Compound & Space group & Functional & r2SCAN electronic dielectric constant & experimental value \\
\hline
Lu3YAl4O12 & Pm & DFT-r2SCAN & 3.83 & - \\
potassium molybdenum oxide (K2MoO4) & C2/m & DFT-r2SCAN & 2.60 & - \\
lithium tin oxide (Li2Sn3O7) & C2/m & DFT-r2SCAN & 3.54 & - \\
K2Ta3Cl9 & C2/m & DFT-r2SCAN & 3.73 & - \\
RaSr2Cl6 & Immm & DFT-r2SCAN & 2.78 & - \\
Cs2InGaH4 & P21/m & DFT-r2SCAN & 5.83 & - \\
Ag2MgSiSe4 & I-42m & DFT-r2SCAN & 6.26 & - \\
CsIO3 & R3m & DFT-r2SCAN & 3.36 & - \\
Pb3S2I2 & R-3m & DFT-r2SCAN & 8.92 & - \\
CsH2PO4 & Fdd2 & DFT-r2SCAN & 2.30 & - \\
tungsten oxide (WO3) & I4/mcm & DFT-r2SCAN & 7.97 & WO3 (P21/c): electronic permittivity 5 (300 K) \\
sodium aluminum sulfide (NaAlS2) & I-42d & DFT-r2SCAN & 3.76 & - \\
Y(OH)F2·H2O & C2/m & DFT-r2SCAN & 2.54 & - \\
rubidium aluminum fluoride (RbAlF4) & P4/mbm & DFT-r2SCAN & 2.03 & - \\
Ba2CaTeO6 & Fm-3m & DFT-r2SCAN & 3.68 & - \\
barium palladium hydride (Ba2PdH6) & Cmce & DFT-r2SCAN & 5.99 & - \\
lead lutetium tantalum oxide (Pb2LuTaO6) & I4 & DFT-r2SCAN & 5.70 & - \\
sodium silver sulfide (NaAg3S2) & Fd-3m & DFT-r2SCAN & 6.90 & - \\
thallium lutetium selenide (TlLuSe2) & R-3m & DFT-r2SCAN & 7.56 & - \\
chalcopyrite LiInTe2 & I-42d & DFT-r2SCAN & 6.44 & - \\
mercury palladium sulfide (HgPdS2) & P21/c & DFT-r2SCAN & 11.16 & - \\
BiCuW2O8 & P-1 & DFT-r2SCAN & 5.72 & - \\
cesium platinum selenide (CsPt2Se3) & R-3m & DFT-r2SCAN & 8.38 & - \\
IrOF & Pmn21 & DFT-r2SCAN & 9.66 & - \\
cesium gold oxide (CsAuO2) & I-42d & DFT-r2SCAN & 3.16 & - \\
Na5VO4(SO4) & Pc & DFT-r2SCAN & 2.28 & - \\
ordered Cd0.5Zn0.5S & I-42d & DFT-r2SCAN & 5.51 & - \\
chalcopyrite CuAlS2 & - & DFT-r2SCAN & 6.02 & - \\
RbBePO4 & Pna21 & DFT-r2SCAN & 2.44 & - \\
lithium cadmium indium telluride (LiCd2InTe4) & I-42m & DFT-r2SCAN & 6.92 & - \\
MgZnP4 & P21/c & DFT-r2SCAN & 7.71 & - \\
lutetium magnesium titanium oxide (Lu2MgTiO6) & P21/c & DFT-r2SCAN & 4.52 & - \\